Computed values

At the HSE06 level, Nb4W5 (P-3m1) shows a mean atomic volume of 17 Å^3/atom.
At the PBEsol level, CuRhTi4 (Cmmm) shows a bulk modulus K of 157 GPa.
At the SevenNet-0+D3(BJ) (machine-learned potential) level, TaNbO2Br4I2 (Cm) (-0.8% uniaxial strain along [001]) shows a strain energy of 0.004 meV per atom and a tension-positive uniaxial stress of -0.031 GPa.
At the r2SCAN+D4 level, Ag2Sr2PAs (P-6m2) (external pressure of 2 GPa) shows a mean atomic volume of 23 Å^3/atom.